Task: estimate the HSE06 hybrid DFT result for a Zr–Zn defect pair (Zr_Al–Zn_Al) in alpha-alumina in R-3c, #167 (charge -1, spin 1/2, about C1 symmetry, nucleus: O with 2 Al at 1.78 to 1.88 Å, 1 Zn at 1.95 Å and 1 Zr at 2.14 Å, 2.14 Å from the atom with the most spin).
Answer: principal ¹⁷O hyperfine value (smallest in size) -3.91 MHz, principal ¹⁷O hyperfine value (middle in size) -4.05 MHz, principal ¹⁷O hyperfine value (largest in size) -14.7 MHz and core-polarization part of the isotropic ¹⁷O hyperfine coupling 1.55 MHz

Q: What does HSE06 hybrid DFT give for a Zr–Zr defect pair (Zr_Hf–Zr_Hf) in polar orthorhombic hafnium oxide in Pca21, #29 (charge -1, spin 1/2, about C1 symmetry, nucleus: O with 2 Hf at 2.01 to 2.08 Å and 1 Zr at 2.19 Å, 3.58 Å from the atom with the most spin) (remark: the electron may be partly the host's own)?
A: The principal ¹⁷O hyperfine value (smallest in size) is -12.0 MHz, the principal ¹⁷O hyperfine value (middle in size) is -12.0 MHz, the principal ¹⁷O hyperfine value (largest in size) is -25.2 MHz and the core-polarization part of the isotropic ¹⁷O hyperfine coupling is 2.97 MHz.